DFT results

crystal  symmetry  theory  formation energy [eV per atom]
HfTi4Se8  R-3m  r²SCAN  -1.36
Pd2Pt6Sn  P42/mnm  r²SCAN  -0.21
C10H22O4SeSn2  P-1  r²SCAN+rVV10  -0.32
C20H16Cl2O4S2  P-1  r²SCAN+rVV10  -0.17
Y3MnNi8  R3m  r²SCAN  -0.34
MgRhPdCu  F-43m  r²SCAN  -0.28
Pd3Au2Zn2  C2/m  r²SCAN  -0.34
BaCaAg2As2  P-3m1  r²SCAN+rVV10  -0.91
Pd3PtIn4  R3  r²SCAN  -0.57
MgSc5Se8  F-43m  r²SCAN+rVV10  -1.83
quaternary Heusler MnCoRhSn  -  r²SCAN  -0.37
Sb3O4F  P2/c  r²SCAN  -1.58
C10H8ClN3O2  P-1  r²SCAN+rVV10  -0.09
ThSi2-type ErSi2  -  r²SCAN  -0.54
LaNi2Zn9  I41/amd  r²SCAN  -0.32
SrPt4In  F-43m  r²SCAN  -0.69
LaNiAlN  P4/nmm  r²SCAN  -1.00
ordered Hf0.5Zr0.5Rh  Cmcm  r²SCAN  -0.93
Bi7Ru3O18  Cm  r²SCAN  -1.24
Y2V4Al3N3  C2/c  r²SCAN  -1.04
GdSbTe3  R3m  r²SCAN+rVV10  -0.85
Li3Ni3FeO8  P-1  r²SCAN+U  -1.47
Cu10Mn2Fe3Sn5S20  I222  r²SCAN  -0.53
Sc2Rh5CuSi2  P4/mbm  r²SCAN  -0.89